First-principles data

Within transition-state theory on r2SCAN+rVV10, (tert-butyl)phosphine adsorbed on amorphous SiO$_{2}$ with a methylated surface, used as a model of SiOCH, having 2.8 Si-CH$_{3}$ and 1.4 OH per square nanometer (1.45 nm² supercell) (remark: not checked against measurements; one patch of a glass that a learned potential made; the slab may have a lower form) is found to have an Arrhenius activation energy of molecular desorption at 250 °C of 0.54 eV, a log10 A (s⁻¹), molecular desorption, 250 °C of 16.6, a log10(k$_{des}$/s⁻¹) for molecular desorption at 150 °C of 10.2, a log10(k$_{des}$/s⁻¹) for molecular desorption at 250 °C of 11.4, a log10(k$_{des}$/s⁻¹) for molecular desorption at 350 °C of 12.2 and a log10(k$_{des}$/s⁻¹) for molecular desorption at 450 °C of 12.8.